DFT results

r2SCAN predicts that ScCu₅Ga₂ [P4/mmm] (remark: metallic, and in good metals electrons carry most of the heat) has a Pugh's ductility index (B/G) of 2.62, a speed of sound (longitudinal) of 4.95 km s⁻¹, a transverse acoustic velocity of 2.49 km s⁻¹, a mean acoustic wave velocity of 2.79 km s⁻¹, a Debye temperature TD of 349 K and a minimal lattice thermal conductivity (k_min) of 0.98 W/(m·K).

r2SCAN+rVV10 gives Sr2YGaTe5 [Cmc21] a Pugh's ductility index (B/G) of 1.81, a speed of sound (longitudinal) of 3.37 km s⁻¹, a transverse acoustic velocity of 1.90 km s⁻¹, a mean acoustic wave velocity of 2.11 km s⁻¹, a Debye temperature TD of 196 K and a minimal lattice thermal conductivity (k_min) of 0.39 W/(m·K).

r2SCAN gives Sc₇Sn₃N₂ [I4/mmm] (remark: metallic, and in good metals electrons carry most of the heat) a Pugh's ductility index (B/G) of 1.74, a speed of sound (longitudinal) of 5.85 km s⁻¹, a transverse acoustic velocity of 3.34 km s⁻¹, a mean acoustic wave velocity of 3.71 km s⁻¹, a Debye temperature TD of 412 K and a minimal lattice thermal conductivity (k_min) of 0.97 W/(m·K).

r2SCAN predicts that Y₅ScIr₆ [Cmmm] (remark: metallic, and in good metals electrons carry most of the heat) has a Pugh's ductility index (B/G) of 2.94, a speed of sound (longitudinal) of 4.23 km s⁻¹, a transverse acoustic velocity of 2.04 km s⁻¹, a mean acoustic wave velocity of 2.30 km s⁻¹, a Debye temperature TD of 255 K and a minimal lattice thermal conductivity (k_min) of 0.64 W/(m·K).

r2SCAN+rVV10 predicts that Mg₃BiSb [P2₁/m] has a Pugh's ductility index (B/G) of 1.49, a speed of sound (longitudinal) of 3.42 km s⁻¹, a transverse acoustic velocity of 2.04 km s⁻¹, a mean acoustic wave velocity of 2.26 km s⁻¹, a Debye temperature TD of 217 K and a minimal lattice thermal conductivity (k_min) of 0.44 W/(m·K).

r2SCAN+U predicts that La₂CoHfO₆ [P2₁/c] has a Pugh's ductility index (B/G) of 2.42, a speed of sound (longitudinal) of 5.67 km s⁻¹, a transverse acoustic velocity of 2.93 km s⁻¹, a mean acoustic wave velocity of 3.28 km s⁻¹, a Debye temperature TD of 412 K and a minimal lattice thermal conductivity (k_min) of 1.1 W/(m·K).

r2SCAN gives LaY2Ga4 [Immm] (remark: metallic, and in good metals electrons carry most of the heat) a Pugh's ductility index (B/G) of 1.36, a speed of sound (longitudinal) of 4.93 km s⁻¹, a transverse acoustic velocity of 3.00 km s⁻¹, a mean acoustic wave velocity of 3.32 km s⁻¹, a Debye temperature TD of 343 K and a minimal lattice thermal conductivity (k_min) of 0.73 W/(m·K).

r2SCAN gives Zr₁₃Zn₂ [P1̄] (remark: metallic, and in good metals electrons carry most of the heat) a Pugh's ductility index (B/G) of 2.45, a speed of sound (longitudinal) of 4.75 km s⁻¹, a transverse acoustic velocity of 2.44 km s⁻¹, a mean acoustic wave velocity of 2.74 km s⁻¹, a Debye temperature TD of 291 K and a minimal lattice thermal conductivity (k_min) of 0.68 W/(m·K).

r2SCAN+U+rVV10 gives CoC₄O₄·4H₂O [C2/c] a Pugh's ductility index (B/G) of 2.95, a speed of sound (longitudinal) of 4.67 km s⁻¹, a transverse acoustic velocity of 2.26 km s⁻¹, a mean acoustic wave velocity of 2.54 km s⁻¹, a Debye temperature TD of 362 K and a minimal lattice thermal conductivity (k_min) of 1.2 W/(m·K).

r2SCAN+U+rVV10 gives TiBr₂F [Immm] a Pugh's ductility index (B/G) of 1.48, a speed of sound (longitudinal) of 3.79 km s⁻¹, a transverse acoustic velocity of 2.26 km s⁻¹, a mean acoustic wave velocity of 2.50 km s⁻¹, a Debye temperature TD of 261 K and a minimal lattice thermal conductivity (k_min) of 0.57 W/(m·K).

r2SCAN predicts that SrLaMg₂Ru [P4/mmm] (remark: metallic, and in good metals electrons carry most of the heat) has a Pugh's ductility index (B/G) of 2.00, a speed of sound (longitudinal) of 4.05 km s⁻¹, a transverse acoustic velocity of 2.22 km s⁻¹, a mean acoustic wave velocity of 2.48 km s⁻¹, a Debye temperature TD of 239 K and a minimal lattice thermal conductivity (k_min) of 0.50 W/(m·K).

r2SCAN+rVV10 predicts that Cu₃TaTe₃Se [R3m] has a Pugh's ductility index (B/G) of 1.54, a speed of sound (longitudinal) of 3.24 km s⁻¹, a transverse acoustic velocity of 1.91 km s⁻¹, a mean acoustic wave velocity of 2.11 km s⁻¹, a Debye temperature TD of 216 K and a minimal lattice thermal conductivity (k_min) of 0.46 W/(m·K).

r2SCAN+U gives mullite-type Bi₂Fe₂Al₂O₉ a Pugh's ductility index (B/G) of 1.67, a speed of sound (longitudinal) of 5.42 km s⁻¹, a transverse acoustic velocity of 3.12 km s⁻¹, a mean acoustic wave velocity of 3.47 km s⁻¹, a Debye temperature TD of 439 K and a minimal lattice thermal conductivity (k_min) of 1.2 W/(m·K).

r2SCAN predicts that Ta₂Cr₃Al [R3̄m] (remark: metallic, and in good metals electrons carry most of the heat) has a Pugh's ductility index (B/G) of 2.21, a speed of sound (longitudinal) of 5.83 km s⁻¹, a transverse acoustic velocity of 3.10 km s⁻¹, a mean acoustic wave velocity of 3.46 km s⁻¹, a Debye temperature TD of 428 K and a minimal lattice thermal conductivity (k_min) of 1.2 W/(m·K).

r2SCAN predicts that Cu₂PdO₄ [P1̄] has a Pugh's ductility index (B/G) of 2.70, a speed of sound (longitudinal) of 5.99 km s⁻¹, a transverse acoustic velocity of 2.99 km s⁻¹, a mean acoustic wave velocity of 3.35 km s⁻¹, a Debye temperature TD of 455 K and a minimal lattice thermal conductivity (k_min) of 1.4 W/(m·K).

r2SCAN gives MgRu₅Al₆ [Immm] (remark: metallic, and in good metals electrons carry most of the heat) a Pugh's ductility index (B/G) of 1.67, a speed of sound (longitudinal) of 6.92 km s⁻¹, a transverse acoustic velocity of 3.99 km s⁻¹, a mean acoustic wave velocity of 4.43 km s⁻¹, a Debye temperature TD of 551 K and a minimal lattice thermal conductivity (k_min) of 1.4 W/(m·K).

r2SCAN gives AgAs₃O₈ [C2/m] a Pugh's ductility index (B/G) of 1.75, a speed of sound (longitudinal) of 4.12 km s⁻¹, a transverse acoustic velocity of 2.35 km s⁻¹, a mean acoustic wave velocity of 2.61 km s⁻¹, a Debye temperature TD of 329 K and a minimal lattice thermal conductivity (k_min) of 0.88 W/(m·K).

r2SCAN+rVV10 predicts that Ca₅Al₂Bi₆ [Pbam] has a Pugh's ductility index (B/G) of 1.64, a speed of sound (longitudinal) of 3.32 km s⁻¹, a transverse acoustic velocity of 1.92 km s⁻¹, a mean acoustic wave velocity of 2.14 km s⁻¹, a Debye temperature TD of 204 K and a minimal lattice thermal conductivity (k_min) of 0.41 W/(m·K).

r2SCAN+U predicts that CoCrV₄O₁₂ [P1] has a Pugh's ductility index (B/G) of 2.16, a speed of sound (longitudinal) of 5.74 km s⁻¹, a transverse acoustic velocity of 3.07 km s⁻¹, a mean acoustic wave velocity of 3.43 km s⁻¹, a Debye temperature TD of 433 K and a minimal lattice thermal conductivity (k_min) of 1.2 W/(m·K).

r2SCAN predicts that LaCu₂Al [R3̄m] (remark: metallic, and in good metals electrons carry most of the heat) has a Pugh's ductility index (B/G) of 2.77, a speed of sound (longitudinal) of 4.31 km s⁻¹, a transverse acoustic velocity of 2.13 km s⁻¹, a mean acoustic wave velocity of 2.39 km s⁻¹, a Debye temperature TD of 263 K and a minimal lattice thermal conductivity (k_min) of 0.65 W/(m·K).

r2SCAN+rVV10 predicts that BaPdBi [P6̄m2] (remark: metallic, and in good metals electrons carry most of the heat) has a Pugh's ductility index (B/G) of 2.95, a speed of sound (longitudinal) of 3.03 km s⁻¹, a transverse acoustic velocity of 1.47 km s⁻¹, a mean acoustic wave velocity of 1.65 km s⁻¹, a Debye temperature TD of 156 K and a minimal lattice thermal conductivity (k_min) of 0.34 W/(m·K).

r2SCAN+rVV10 predicts that BaSrAg₂As₂ [P3̄m1] has a Pugh's ductility index (B/G) of 1.55, a speed of sound (longitudinal) of 4.05 km s⁻¹, a transverse acoustic velocity of 2.38 km s⁻¹, a mean acoustic wave velocity of 2.64 km s⁻¹, a Debye temperature TD of 266 K and a minimal lattice thermal conductivity (k_min) of 0.56 W/(m·K).

r2SCAN predicts that BeCdSi₂As₄ [I4̄] has a Pugh's ductility index (B/G) of 1.63, a speed of sound (longitudinal) of 5.42 km s⁻¹, a transverse acoustic velocity of 3.15 km s⁻¹, a mean acoustic wave velocity of 3.50 km s⁻¹, a Debye temperature TD of 375 K and a minimal lattice thermal conductivity (k_min) of 0.85 W/(m·K).

r2SCAN predicts that CaY2Ag6 [P6/mmm] (remark: metallic, and in good metals electrons carry most of the heat) has a Pugh's ductility index (B/G) of 3.60, a speed of sound (longitudinal) of 3.54 km s⁻¹, a transverse acoustic velocity of 1.59 km s⁻¹, a mean acoustic wave velocity of 1.80 km s⁻¹, a Debye temperature TD of 190 K and a minimal lattice thermal conductivity (k_min) of 0.47 W/(m·K).

r2SCAN+rVV10 gives BaAu₂SiSe₃S [P1] a Pugh's ductility index (B/G) of 3.15, a speed of sound (longitudinal) of 2.77 km s⁻¹, a transverse acoustic velocity of 1.31 km s⁻¹, a mean acoustic wave velocity of 1.47 km s⁻¹, a Debye temperature TD of 147 K and a minimal lattice thermal conductivity (k_min) of 0.34 W/(m·K).

r2SCAN+rVV10 gives HfSeS [P3m1] a Pugh's ductility index (B/G) of 1.42, a speed of sound (longitudinal) of 3.25 km s⁻¹, a transverse acoustic velocity of 1.96 km s⁻¹, a mean acoustic wave velocity of 2.16 km s⁻¹, a Debye temperature TD of 224 K and a minimal lattice thermal conductivity (k_min) of 0.48 W/(m·K).

r2SCAN gives SrCoIn₅ [P4/mmm] (remark: metallic, and in good metals electrons carry most of the heat) a Pugh's ductility index (B/G) of 1.57, a speed of sound (longitudinal) of 3.65 km s⁻¹, a transverse acoustic velocity of 2.14 km s⁻¹, a mean acoustic wave velocity of 2.37 km s⁻¹, a Debye temperature TD of 245 K and a minimal lattice thermal conductivity (k_min) of 0.53 W/(m·K).

r2SCAN gives La₃Pt₂Zn₂Si₄ [Immm] (remark: metallic, and in good metals electrons carry most of the heat) a Pugh's ductility index (B/G) of 1.94, a speed of sound (longitudinal) of 4.73 km s⁻¹, a transverse acoustic velocity of 2.62 km s⁻¹, a mean acoustic wave velocity of 2.92 km s⁻¹, a Debye temperature TD of 317 K and a minimal lattice thermal conductivity (k_min) of 0.74 W/(m·K).

r2SCAN gives KTh2(PO4)3 [C2/c] a Pugh's ductility index (B/G) of 1.92, a speed of sound (longitudinal) of 5.41 km s⁻¹, a transverse acoustic velocity of 3.00 km s⁻¹, a mean acoustic wave velocity of 3.34 km s⁻¹, a Debye temperature TD of 418 K and a minimal lattice thermal conductivity (k_min) of 1.1 W/(m·K).

r2SCAN gives Ba₃Al₂GeSi [Imm2] (remark: metallic, and in good metals electrons carry most of the heat) a Pugh's ductility index (B/G) of 1.61, a speed of sound (longitudinal) of 3.99 km s⁻¹, a transverse acoustic velocity of 2.33 km s⁻¹, a mean acoustic wave velocity of 2.58 km s⁻¹, a Debye temperature TD of 243 K and a minimal lattice thermal conductivity (k_min) of 0.48 W/(m·K).

r2SCAN+U predicts that AlMoO₄ [Cmmm] has a Pugh's ductility index (B/G) of 1.89, a speed of sound (longitudinal) of 9.00 km s⁻¹, a transverse acoustic velocity of 5.01 km s⁻¹, a mean acoustic wave velocity of 5.58 km s⁻¹, a Debye temperature TD of 770 K and a minimal lattice thermal conductivity (k_min) of 2.3 W/(m·K).

r2SCAN predicts that RbBa₂P₅O₁₅ [Pc] has a Pugh's ductility index (B/G) of 2.00, a speed of sound (longitudinal) of 4.42 km s⁻¹, a transverse acoustic velocity of 2.42 km s⁻¹, a mean acoustic wave velocity of 2.70 km s⁻¹, a Debye temperature TD of 324 K and a minimal lattice thermal conductivity (k_min) of 0.84 W/(m·K).